Cr5CsTe8 (C2/m, no. 12) by r²SCAN+rVV10 (remark: metallic, and in good metals electrons carry most of the heat) => bulk/shear modulus ratio 1.81, longitudinal sound velocity vL 3.41 km s⁻¹, transverse wave speed cT 1.92 km s⁻¹, mean acoustic wave velocity 2.14 km s⁻¹, θ_Debye 211 K, lower limit of lattice thermal conductivity 0.44 W/m-K
PdW4V5 (P4/mmm, no. 123) by DFT-r2SCAN (remark: metallic, and in good metals electrons carry most of the heat) => bulk/shear modulus ratio 3.29, longitudinal sound velocity vL 5.14 km s⁻¹, transverse wave speed cT 2.39 km s⁻¹, mean acoustic wave velocity 2.69 km s⁻¹, θ_Debye 329 K, lower limit of lattice thermal conductivity 0.93 W/m-K
Mn2Fe3WP6O24 (R3, no. 146) by r²SCAN+U => bulk/shear modulus ratio 2.48, longitudinal sound velocity vL 7.49 km s⁻¹, transverse wave speed cT 3.83 km s⁻¹, mean acoustic wave velocity 4.29 km s⁻¹, θ_Debye 551 K, lower limit of lattice thermal conductivity 1.6 W/m-K
GaFeTeO6 (P-31c, no. 163) by r²SCAN+U => bulk/shear modulus ratio 1.93, longitudinal sound velocity vL 7.23 km s⁻¹, transverse wave speed cT 4.00 km s⁻¹, mean acoustic wave velocity 4.46 km s⁻¹, θ_Debye 605 K, lower limit of lattice thermal conductivity 1.8 W/m-K